Simulation summary

According to DFT-PBEsol, the (100) surface of RuCo2Ni3Al6 [P2/m] (6.0 Å film) has a specific surface energy of 2.21 J/m^2.

According to r²SCAN+rVV10, a two-dimensional structure of WMo2S3Te3 [Cm] (1L) has a hole eff. mass (directional harmonic avg.) of 4.173 m_e.

According to DFT (LDA), a Te substitutional on I (Te_I) in Na2TcI6 [R-3] (1 in every 24 substituted) has a density of states within about 0.4 eV of the Fermi energy of 0.748 states/eV per atom.

At the hybrid DFT (HSE06) level, Sr2As(1 0 0) [I4/mmm] (t_film = 4.8 Å) (remark: doubtful: it includes the strain energy of another functional's geometry) shows a specific surface energy of 0.27 J/m^2.